ωB97X-D3(BJ) run on gaseous NbO(NH2)3⁺, doublet, cation of: triamidooxoniobium finished: Nb-O distance = 1.671 Å, shortest Nb-N distance (center to ligand) = 1.950 Å, longest Nb-N distance (center to ligand) = 2.195 Å, smallest N-Nb-N angle = 104 degrees, largest N-Nb-N angle = 119 degrees, smallest N-Nb-O angle = 103 degrees
PBE0-D3(BJ) run on gaseous Nb(O)Et3 finished: Nb-O distance (centre to ligand) = 1.687 Å, Nb-C distance (centre to ligand) = 2.157 Å, intrinsic atomic orbital charge on the central Nb = 1.47 e, Bader charge on the central Nb = 2.26 e
ωB97X-D3(BJ) run on gaseous Nb(OH)3⁺, doublet, cation of: trihydroxoniobium finished: Nb-O distance (center to ligand) = 1.818 Å, O-Nb-O angle = 120 degrees
ωB97X-D3(BJ) run on gaseous NbOCl, name: chlorooxoniobium finished: Nb-O distance = 1.678 Å, Nb-Cl distance = 2.322 Å, Cl-Nb-O angle = 119 degrees
B3LYP-D4/C-PCM run on second intermediate state on the reaction path for Nb–O bond rupture by HCl in water-solvated NbO(OH)2-ONbO(OH)2 (cluster model for Nb2O5), 3 further explicit waters, etchant at 1 mol/L, its parts already together, a path on which the metal first binds the new group; at this point: with the bond whole and a new group other than water on the metal finished: Nb-O distance (bond to the leaving group) = 2.074 Å, Nb-Cl distance (new bond) = 2.453 Å, angle between the new bond and the bond to the leaving group = 162 degrees